{"formula": "amorphous Ga-Zn-O with Ga:Zn = 1:2", "case": "Zn atom (bonded to 4 O; 2.71 Å from the defect) at an O vacancy holding one H (charge -1; as H on metal; the missing O was bonded to 2 Ga and 1 Zn; nearest metals Zn at 1.8 Å, Ga at 1.9 Å, Ga at 2.1 Å, Zn at 2.7 Å and Ga at 3.4 Å)", "xc": "LAK on r²SCAN geometries", "remark": "such values missed their lab check; a learned potential made the glass; metals trap two of the electrons, and in HSE06 such forms are almost never as stable as charge +1", "zinc-67 quadrupolar coupling C_Q [MHz]": -17.5}